DFT results

| compound | space group | case | method | remark | result |
|---|---|---|---|---|---|
| anatase TiO2 co-doped with 2 In and 1 W on Ti sites per 8 formula units | - | lowest-energy configuration found, zero stress, space group P1, axes of the ideal anatase cell with a ≤ b | PBEsol on r2SCAN+rVV10 geometries | not checked against measurements | average titanium Born charge along a 6.18 e; mean titanium dynamical effective charge along the b axis 5.94 e; site-averaged BEC of Ti along c 5.09 e; average indium Born charge along a 3.91 e; mean indium dynamical effective charge along the b axis 4.07 e; site-averaged BEC of In along c 3.83 e |
| Hf(OtBu)4 adsorbed on hydroxylated α-Al2O3(0001), with 15.3 bridging OH per nm² | - | molecular adsorption, coverage 0.73 nm⁻² | r2SCAN+rVV10 | - | shortest adsorbate-surface H(ads)···O(surf) contact (non-bonded) 2.42 Å; largest change in Hf–O bond distance upon adsorption 0.016 Å |
| Ag at the coincidence interface of Cu(111) with Ta-terminated rock-salt TaN(111) | - | one solute atom per 0.72 nm², matched at 13:9 surface cells, rotated by 13.9°, TaN strained by -2.3% and -2.3% | r2SCAN | not checked against measurements; an idealized interface, with no sites tried inside the TaN; the partner has distorted; the conductor would break within itself first | E_seg^FS, solute from a bulk substitutional site in Cu to the TaN fracture surface (negative = binding) -0.98 eV |
| carbon-bridged OSG (SiCOH) with bridging CH2:O = 1:3 (model Si32C16O48H32) | - | one NO molecule, diffusion bottleneck of a single cell, in an Si7O7 ring, centered 2.4 Å from the closest atom of the guest-free glass, closest contact d(N–O) = 2.57 Å | rev-vdW-DF2 on r2SCAN+rVV10 geometries | not checked against measurements; the glass is a bond-switching model; the search can miss sites where the gas takes an electron or reacts | percolation barrier for permeation through the glass, measured from the free gas 0.36 eV; percolation barrier for diffusion through the glass, measured from the deepest site 0.62 eV |
| freestanding (100)-oriented monoclinic ZrO2 (P21/c) thin film with a thickness of 2 cation layers | - | clean surface | HSE06 on r2SCAN+rVV10 geometries | not checked against measurements; the k-mesh can miss a band edge | electron affinity from the bulk CBM, averaged over both surfaces 3.03 eV |
| gas-phase ion-pair formation e⁻ + InH2(NHMe) → InH(NHMe)⁺ + H⁻ + e⁻ | - | - | ωB97M-V//ωB97X-D3(BJ) | not checked against measurements | thermochemical threshold Eth(0 K) 8.85 eV |
| otherwise clean 2×1 surface of fully strained Si0.75Ge0.25(001) on Si, in-plane strain −1.0% | - | reaction Cl* + H* → HCl(g) (recombinative desorption) at the two atoms of one dimer (Si-Cl and Si-H), slab model with a 2.36 nm² lateral cell | rev-vdW-DF2//r2SCAN+rVV10 | not checked against measurements; one random arrangement of the alloy | reaction energy with products at infinite separation 2.58 eV |
| I-covered Ir(111) at a coverage of 11.8 I atoms/nm², starting from the clean surface | - | reaction 1/2 I2(g) → I(surface), periodic surface cell, 0.76 nm² in area | RPBE//r2SCAN+rVV10 | r2SCAN+rVV10 missed its lab check; a rebuilt layer, which a real surface needn't reach | average ΔE of reaction over the coverage range from zero to the present coverage -0.34 eV; mean ΔE_rxn from 7.9 nm⁻² up to this coverage 0.12 eV |
| bare TiN(100) surface | - | bis(ethylcyclopentadienyl)ruthenium adsorbed on a full inhibitor layer of pyrrole (bound by pyrrole → C4H4N* + ½ H2; 3.9 per nm²), less one molecule per cell,, 10 Pa gas pressure, 1.78 nm² cell | transition-state theory on r2SCAN+rVV10 | not checked against measurements; the adsorbed precursor has a lower state, perhaps behind a barrier; the inhibitors move aside, over an unknown barrier; with estimated vibrations | log10 of the fractional coverage of physisorbed or chemisorbed intact molecules in equilibrium with the gas at 250 °C, not counting reactions -4.3 |
| clean (110) surface of molybdenum | - | reaction Mo(PhEt)2 → Mo(PhEt)* + PhEt* (Mo(PhEt)2 = bis(ethylbenzene)molybdenum) at a full inhibitor layer of bis(dimethylamino)dimethylsilane (bound by SiMe2(NMe2)2 → SiC6H17N2* + ½ H2; 2.0 per nm²), 1.54 nm² of surface per supercell | optB88-vdW//r2SCAN+rVV10 | not checked against measurements; a higher saddle may lie on the way; from a constrained structure, not a true saddle; the inhibitors move aside, over an unknown barrier | activation barrier relative to the adsorbed state 4.04 eV |
| Au diffusion along the Σ5 (310)[001] symmetric tilt grain boundary in fcc Cu | - | - | r2SCAN | this method missed its lab check | ΔE_seg (reference: most stable solute site in bulk Cu, negative = segregation favored) -0.68 eV |
| amorphous SiO2 with 4.1 OH/nm² | - | reaction O-H* + Ru(C6H6)(chd) → O-Ru(chd)(C6H6·H)* (Ru(C6H6)(chd) = (benzene)(1,3-cyclohexadiene)ruthenium), 1.45 nm² of surface per supercell | optB88-vdW//r2SCAN+rVV10 | r2SCAN+rVV10 missed its lab check on barriers; a lower path may exist; one patch of a glass that a learned potential made; the slab has a lower form | activation barrier relative to the adsorbed state 1.83 eV; ETS relative to the separated reactants 0.55 eV |
| clean C54-TiSi2(001) | - | C atom (in C4F3; bonded to F and 2 C) of reacted hexafluorobutadiene (split into C4F3 (on Si and Ti) and 3 × F (on Ti)), adsorbed at a surface density of 0.64 × 10¹⁴ per cm² | RPBE ΔSCF on r2SCAN+rVV10 geometries | not checked against measurements; the thin slab distorts; the surface is metastable, as it has a lower form; other products may be lower | core-level C 1s binding-energy shift (relative to C bonded to 2 C and F in gaseous C4F6, after adding the adsorbate-free surface's work function) -4.19 eV |
| In2O3 in the amorphous state | - | O atom (bonded to 4 In; 3.69 Å from the defect) at an O vacancy (charge 0; the missing O was bonded to 3 In; nearest metals In at 1.5 Å, In at 1.8 Å, In at 3.0 Å, In at 3.6 Å and In at 3.7 Å) | LAK on r2SCAN geometries | such values missed their lab check; a learned potential made the glass; the sign means little, as η is near 1 | C_Q (e²qQ/h) of ¹⁷O 2.94 MHz |
| O-vacancy defect near the interface between Al2SiO5 and GaN(0001) | - | 0.8 Å into the amorphous Al2SiO5 from interface 1, the Ga face, (0001), of GaN against Al2SiO5, total charge +1, reaction: H in the O vacancy → the vacancy + H on a nearby anion | r2SCAN + transition-state theory with a kT/h prefactor | one path at one site in one model; the products have a lower arrangement; not checked against measurements | zero-point-corrected log10 of the reverse reaction rate in s⁻¹ at 125 °C 1.1; zero-point-corrected log10 of the reverse reaction rate in s⁻¹ at 400 °C 6.2 |
| TiCuGe | Pnma | r2SCAN structure, axes b < a < c | HSE06 + Boltzmann transport with a constant mean free path | the same calculation in r2SCAN missed its lab check | 1/(e·abs(mean RH)) at 295 K 2.51 ×10²² cm⁻³; Hall mobility per nm of mean free path at 295 K 1.24 cm2/V·s |
| gas-phase oxidative addition MoCp(CO)(NO) + CH4 → MoH(CH3)Cp(CO)(NO) | - | - | transition-state theory with Eckart tunneling on PW6B95-D3(BJ)//ωB97X-D3(BJ) (ωB97X-V for some structures) | the same calculation in ωB97M-V missed its lab check on rates; may be far slower at low pressure | log₁₀[k∞(100 °C)/(cm³ molec⁻¹ s⁻¹)] -14.1; log₁₀[k∞(200 °C)/(cm³ molec⁻¹ s⁻¹)] -13.9; log₁₀[k∞(300 °C)/(cm³ molec⁻¹ s⁻¹)] -13.8; log₁₀[k∞(400 °C)/(cm³ molec⁻¹ s⁻¹)] -13.6 |
| amorphous InGaZnO4 quenched at 3 K/ps | - | Zn atom (bonded to 4 O at 1.95 to 2.05 Å), defect-free quenched configuration #7 | LAK on r2SCAN geometries | such values missed their lab check; a learned potential made the glass; the sign means little, as η is near 1 | electric quadrupole interaction constant C_Q(⁶⁷Zn) -19.1 MHz |
| the gas-phase dissociative electron attachment e⁻ + SiMeF2 → SiF2⁻ + CH3 | - | - | ωB97M-V//ωB97X-D3(BJ) | not checked against measurements | thermochemical threshold Eth(0 K) 1.44 eV |
| reaction Al(acac)Cl2* → AlCl2* + acac* on Al-terminated θ-CuAl2(001) | - | acac: acetylacetonate | r2SCAN+rVV10//rev-vdW-DF2 | the same calculation in rev-vdW-DF2 missed its lab check; an adsorbate has partly split; DFT didn't follow the whole path | energy barrier for the surface reaction from the adsorbed initial state 0.99 eV |
| cleavage of the Si–O bond by HF in water for the Si(OSiH3)F2-OSiH3 cluster model of SiO2 | - | associative pathway, 6 additional explicit waters, etchant concentration 1 mol/L | ωB97M-V/C-PCM//B3LYP-D4 | this method missed its lab check | Gibbs free energy barrier at 25 °C (largest rise from the reactants or any preceding minimum) 61.4 kJ/mol; per-bond log10 TST rate (rate in s⁻¹) for 1 M etchant at T = 25 °C 2.0 |
| T-phase (P42/nmc) Hf0.5Zr0.5O2 (112) film with 8 layers of metal ions and vacuum on both sides | - | indexed on a 3.6 × 3.6 × 5.2 Å cell, Hf and Zr in alternate planes, in-plane lattice relaxed, with areas as cut, bare | LDA on r2SCAN+rVV10 geometries | not checked against measurements; the film left that phase as it relaxed, and what it became depends on the search | surface excess energy per unit area relative to the parent crystal, averaged over both sides 1.649 J/m²; E − E(bulk monoclinic P21/c) 556.3 meV per cation; abs(E_vac(top face) − E_vac(bottom face)) 0.00 eV |
| AlN(0001) slab in which three of every four top aluminum atoms carry NH2 and the fourth carries NH3 | - | reaction N-H* + HfCp(NMe2)3 → N-Hf(C5H5)(NMe2)2* + HNMe2 (HfCp(NMe2)3 = (cyclopentadienyl)tris(dimethylamido)hafnium), 10 Pa gas pressure, 1.00 nm² cell | transition-state theory on optB88-vdW//r2SCAN+rVV10 | r2SCAN+rVV10 missed its lab check on sticking probabilities; an upper limit; the final products' energy is unknown; the polar slab has an unscreened field; the product isn't quite the equation's | log10 of the net turnover frequency in s⁻¹ at 150 °C, neglecting competing reactions -18.3; log10 of the net turnover frequency in s⁻¹ at 250 °C, neglecting competing reactions -15.6; log10 of the net turnover frequency in s⁻¹ at 350 °C, neglecting competing reactions -13.8; log10 of the net turnover frequency in s⁻¹ at 450 °C, neglecting competing reactions -12.5 |
| pristine NiSi(010) in the Pnma setting with b as the smallest lattice parameter | - | N atom (bonded to 2 C and Si, and to Si of the surface) of intact adsorbed SiMe3(NMe2), adsorbed at a surface density of 0.89 × 10¹⁴ per cm² | RPBE ΔSCF on r2SCAN+rVV10 geometries | its lab check passed, but had no case like this; the thin slab distorts; the surface is metastable, as it has a lower form | nitrogen 1s electron binding energy below the Fermi level after calibration against a single experimental peak 400.28 eV |
| the gas-phase silylation CrO2Cl2 + SiH4 → CrO2(SiH3)Cl + HCl | - | - | r2SCAN-D4//ωB97X-D3(BJ) | not checked against measurements; a species has a lower, rearranged form | ΔrH(298 K) 70.6 kJ/mol |
| H-passivated Si(111) (initially one H per top-layer Si) with HCl added at a coverage of 1.7 nm⁻² | - | recoil ejection of Cl from the surface, Cl recoil perpendicular to and away from the surface, site 0.26 Å below the outermost atom, 1 Cl–Si surface bond, cell area 1.15 nm², 0 K | HSE06 on r2SCAN geometries | the same calculation in r2SCAN missed its lab check on differences between elements' cohesive energies | vertical dissociation energy for removing a neutral chlorine atom at fixed geometry 4.16 eV |
| polar orthorhombic (Pca21) ZrO2 with Gd on 6.25% of the cation sites and compensating vacancies on 1.56% of the O sites | - | (001) film at +1% biaxial strain, one quasi-random Zr30Gd2O63 cell, uniform polarization reversal through the tetragonal structure | r2SCAN | not checked against measurements | transition-state energy for polarization switching, relative to the initial polar state 25.4 meV per formula unit; energy difference between the reversed and initial states at fixed dopant positions 13.8 meV per formula unit; Ps along c (ΔP/2) 42.7 μC/cm² |
| clean (110) surface of tungsten | - | reaction [CH3O3S]* + MoCl5 → Cl* + [CH3O3S]MoCl4* at a full inhibitor layer of methanesulfonic acid (bound by MeSO3H → CH3SO3* + ½ H2; 6.1 per nm²), 10 Pa gas pressure, 1.48 nm² cell | transition-state theory on optB88-vdW//r2SCAN+rVV10 | not checked against measurements; each molecule is taken to wait as the bound ion; from a constrained structure, not a true saddle; with estimated vibrations | log10 of the reaction probability per surface collision at 400 °C -27.0 |
| wurtzite Ga0.933Sc0.067N, 180° domain wall, (11-20) wall plane | - | armchair inversion domain boundary, single random configuration of 240 sites | HSE06 on r2SCAN+rVV10 geometries | not checked against measurements | domain-wall energy 327 mJ/m²; mean ΔEDW,mig (flat wall, single step) 299 mJ/m² |
| RhAl | Pm-3m | F at a vacancy trap on the Al sublattice | PBEsol on rescaled r2SCAN geometries | not checked against measurements | base-10 logarithm of the number of vacancies per host atom needed to bind half of the fluorine atoms at 100 °C -24.8; base-10 logarithm of the number of vacancies per host atom needed to bind half of the fluorine atoms at 400 °C -14.2; base-10 logarithm of the number of vacancies per host atom needed to bind half of the fluorine atoms at 800 °C -9.3 |
| diamond-cubic Ge | Fd-3m | Ti on Ge's site, net spin 0 μB at charge 0 and 1 μB at charge -1 | HSE06 | from an extrapolated curve; such barriers missed their lab check, and real ones can be far lower | classical electron capture barrier at charge 0 from the configuration coordinate diagram 1.23 eV |
| the reaction Ti(N(CH3)2)3(Cp)* → Ti(N(CH3)2)3* + (Cp)* on Al-terminated Al3Ti(110) | - | - | optB88-vdW//rev-vdW-DF2 | the same calculation in rev-vdW-DF2 missed its lab check; the barrier may be too low, as DFT didn't follow the whole path; DFT didn't follow the whole path | energy barrier for the surface reaction from the adsorbed initial state 1.14 eV; ETS − E(gas-phase reactant) -0.09 eV |